hexagonal lanthanum yttrium oxide (P-6m2), (0001) plane strained biaxially by +0.8%
functional: HSE06
calculated smallest direct gap: 3.509 eV
hole mass (harmonic mean over directions): 1.569 m_e
energy relative to the unstrained cell: 1.576 meV/atom
mean in-plane stress, positive in tension: 1.734 GPa

orthorhombic ZrAu3NaSe2S2 (Cmm2)
functional: HSE06
calculated smallest direct gap: 1.242 eV
median energy of the optical transitions: 5.055 eV

monoclinic MoV2O8 (C2/m)
functional: SCAN+rVV10
remark: doubtful: the gap is so narrow that the bands may be crossed or inverted
calculated smallest direct gap: 1.080 eV

Sc2GeTe4 (Fd-3m)
functional: GAM
calculated smallest direct gap: 0.681 eV

triclinic C5H6N2S4 (P-1), under 6 GPa pressure
functional: HSE06+D3(BJ)
calculated smallest direct gap: 1.160 eV

Ca4SnTe5 (I4/mmm), at 4.5 GPa
functional: r2SCAN
calculated smallest direct gap: 0.721 eV

monoclinic C2H12F6N6Ti (C2/m), under 2 GPa pressure
functional: rVV10
calculated smallest direct gap: 2.253 eV

orthorhombic carbon disulfide (Pbcn)
functional: r2SCAN+D3(BJ)
calculated smallest direct gap: 3.174 eV

monoclinic ordered PbCdS0.5Se1.5 (Cm), under 3 GPa pressure
functional: sX-LDA
calculated smallest direct gap: 1.112 eV

In4SiS4 (Cc)
functional: evGW0@r2SCAN
calculated smallest direct gap: 0.992 eV

rock-salt quicklime (Fm-3m)
functional: HSE12
calculated smallest direct gap: 6.257 eV
hole mass (harmonic mean over directions): 0.840 m_e
expt.: smallest direct gap 6.88 eV (NaCl structure, 2 K, at X)

rhombohedral WTl6O12 (R-3), with the lattice vectors of La6WO12
functional: HSE06
calculated smallest direct gap: 1.324 eV

monoclinic In4Y2O9 (Cm), +2% biaxial strain parallel to (001), zero out-of-plane strain
functional: HSE06
calculated smallest direct gap: 2.883 eV

trigonal zinc sulphide (P3m1)
functional: LDA
calculated smallest direct gap: 1.913 eV
expt.: ZnS (β, F-43m): band gap 3.66 eV

tetragonal lithium barium orthosilicate (I-42m), (100) plane strained biaxially by +2%
functional: r2SCAN
calculated smallest direct gap: 5.354 eV

C16H4Cl4N4 (P-1)
functional: DD-PBE0
calculated smallest direct gap: 3.047 eV

rhombohedral BiInCs2I6 (R3), +1.5% [1-100]/[0001] shear strain
functional: B3LYP
remark: doubtful: the cells may differ in a second way, such as a distortion that only some of them made, so their differences needn't come from the stated change
calculated smallest direct gap: 1.249 eV

chalcopyrite copper aluminum ditelluride, -2.25% uniaxial strain parallel to [001]
functional: B3LYP
calculated smallest direct gap: 2.525 eV
expt.: unstrained CuAlTe2 (chalcopyrite, I-42d): band gap 2.06 eV (300 K)

GeAsS3 (C2/m), on the lattice of SiAsS3
functional: rev-vdW-DF2
calculated smallest direct gap: 1.557 eV

orthorhombic Y2S2Te (Immm)
functional: TPSSh
calculated smallest direct gap: 2.841 eV

BiInO3 (Pna21), +2.25% biaxial strain in the (100) plane
functional: PBEsol
calculated smallest direct gap: 2.998 eV

Al7P5Sb2 (R3m)
functional: optB88-vdW
calculated smallest direct gap: 0.724 eV

rhombohedral Ag3K3SbAs (R3m), under 1.5 GPa pressure
functional: HISS
calculated smallest direct gap: 1.864 eV
median energy of the optical transitions: 3.805 eV

monoclinic Ag3KCs2O6 (C2/m)
functional: DSH
calculated smallest direct gap: 3.163 eV